SCAN gives Ni2In3 (space group No. 164) ([0001] axis strained by +2.4%, remaining dimensions unchanged) a density of states within about 0.2 eV of the Fermi level of 0.304 states/eV per atom.

vdW-DF3-opt1 predicts that ordered Hf0.5Zr0.5Ag2 (space group No. 71) has a density of states within about 0.2 eV of the Fermi level of 0.664 states/eV per atom.

PBEsol gives LaAu2CuGa2 (space group P-3m1) a density of states within about 0.2 eV of the Fermi level of 0.549 states/eV per atom.

optB88-vdW gives Rb2LiCdF6 (space group No. 225) ((001) in-plane biaxial strain of +1%, no out-of-plane cell relaxation) a density of states within about 0.2 eV of the Fermi level of 0.891 states/eV per atom, an energy relative to the unstrained cell of 1.081 meV/atom and a mean in-plane stress, positive in tension of 0.862 GPa.

HSE06+D3(BJ) gives HfNbPtS6 (space group No. 156) ((0001) biaxial strain, ε = -3%) a density of states within about 0.2 eV of the Fermi level of 0.170 states/eV per atom.

r²SCAN gives In3AuAl3Ge2 (space group No. 189) ((10-10) biaxial strain, ε = +1.2%) a density of states within about 0.2 eV of the Fermi level of 0.341 states/eV per atom and a mean in-plane stress, positive in tension of 1.343 GPa.

LDA gives MnCo (space group Pm-3m) (+4.5% uniaxial strain along [001]) a density of states within about 0.2 eV of the Fermi level of 1.115 states/eV per atom, a mean Fermi velocity of 2.749 10⁵ m/s, a spin polarisation near the Fermi level of 67.60 %, a largest spin moment on one atom of 2.497 μB, a magnetocrystalline anisotropy (positive for an easy axis) of 0.049 meV/atom and a magnetocrystalline anisotropy per volume (positive for an easy axis) of 0.727 MJ/m³.

rev-vdW-DF2 gives NbS2 (space group No. 166) a density of states within about 0.2 eV of the Fermi level of 0.618 states/eV per atom and a mean Fermi velocity of 4.227 10⁵ m/s.

MS-PBEl gives YCd2Ga2 (space group No. 139) a density of states within about 0.2 eV of the Fermi level of 0.238 states/eV per atom.

LDA gives TiCo2Al5 (space group No. 10) a density of states within about 0.2 eV of the Fermi level of 0.623 states/eV per atom.

WC predicts that ordered Ba0.5Sr0.5HgSb (space group No. 164) (under 4 GPa) has a density of states within about 0.2 eV of the Fermi level of 0.304 states/eV per atom.

r²SCAN predicts that LaLi5 (space group No. 216) (remark: doubtful: the average over energy may be far from the value at the Fermi level itself, and can even change the other way) has a density of states within about 0.2 eV of the Fermi level of 0.577 states/eV per atom.